Simulation summary

At the r2SCAN+rVV10 level, a single Co atom adsorbed at an A-type, square-microfaceted step of Ag(111) shows a minimum Ag distance at the step's foot of 2.58 angstrom, a q$_{Bader}$ at the step foot of 0.25 e and a size of the Hirshfeld local spin moment at the step foot of 2.12 μ_B.